Q: What does DFT (HSE06) give for rock-salt MnO (start: HSE06)?
A: The HSE06 generalized Kohn–Sham gap underlying the G₀W₀ calculation is 2.92 eV.